Computed values

Within r²SCAN+rVV10, Cs2Na2ThSe4 in C2/m is found to have a ⟨q_Bader⟩(Cs) of 0.78 e, a ⟨q_Bader⟩(Na) of 0.81 e, a ⟨q_Bader⟩(Th) of 2.24 e and a ⟨q_Bader⟩(Se) of -1.36 e. Within r²SCAN, Ca8CdTl2 in C2/m is found to have a product of resistivity and electron mean free path along the least favourable axis of 114 ×10⁻¹⁶ Ω m² and a spin polarization of the current of 30 %.